Simulation summary

- monoclinic Zn₂BN₂Cl (C2/c): r²SCAN hole mass (harmonic mean over directions) 1.145 m_e
- cubic FrCsBaSrF₆ (F-43m): WC (remark: doubtful) hole mass (harmonic mean over directions) 1.447 m_e
- rhombohedral BaAs₂B₂O₇ (R32): GGA-PBEsol hole mass (harmonic mean over directions) 1.293 m_e, shear modulus (Hill average) 41.20 GPa, Young's modulus (Hill average) 107.5 GPa, elastic constant C11 208.0 GPa, elastic constant C12 70.95 GPa
- hexagonal CsNaSe (cesium sodium selenide) (P-6m2): vdW-DF3-opt1 hole mass (harmonic mean over directions) 0.639 m_e, shear modulus (Hill average) 9.87 GPa, Young's modulus (Hill average) 25.25 GPa, elastic constant C11 40.79 GPa, elastic constant C12 20.29 GPa
- monoclinic Sr₂Nb₂O₇ (strontium pyroniobate) (C2/m): r²SCAN hole mass (harmonic mean over directions) 1.977 m_e, shear modulus (Hill average) 21.97 GPa, Young's modulus (Hill average) 60.47 GPa, Poisson's ratio (Hill average) 0.376, longitudinal speed of sound in a polycrystal 5.265 km/s
- Cs3LuBrCl5 (P1): HISS (remark: doubtful) hole mass (harmonic mean over directions) 3.882 m_e
- monoclinic Cu₂Al₂Se₃S (Pm): r²SCAN hole mass (harmonic mean over directions) 0.977 m_e, highest zone-centre vibration of the computed cell 466.9 cm⁻¹, energy of mixing from CuAlSe2 and CuAlS2 in the P42/m structure 0.630 meV/atom
- monoclinic InGa₃SbAs₃ (Pm): HSE hole mass (harmonic mean over directions) 0.088 m_e, energy of mixing from InGa3As4 and InGa3Sb4 in the Pmm2 structure 20.87 meV/atom
- rhombohedral CdIn₄P₄Se (R3m): r²SCAN+D3(BJ)-ATM hole mass (harmonic mean over directions) 0.196 m_e
- tetragonal RbMgAgTe₂ (rubidium magnesium silver telluride) (I-4m2): HSE (remark: doubtful) hole mass (harmonic mean over directions) 0.874 m_e
- monoclinic CaGeCl₄ (C2/m): r²SCAN+rVV10 hole mass (harmonic mean over directions) 1.169 m_e
- monoclinic SnGe₄S₂Te₃ (Cm): r²SCAN-L (remark: doubtful: it relaxed to a cell whose proportions differ from the given one's by over 8%) hole mass (harmonic mean over directions) 0.363 m_e